Mg4Ag3PtSb4 in P-43m
functional: DFT-PBEsol
formation enthalpy: -0.37 eV/atom

Cs2Mg2Si2O7 in P-31m
functional: DFT-PBEsol
formation enthalpy: -2.46 eV/atom

Ag4La in I4/mmm
functional: vdW-DF-C09
formation enthalpy: -0.14 eV/atom

Sn2MgBeAs4 in I-4
functional: DFT-PBEsol
formation enthalpy: -0.20 eV/atom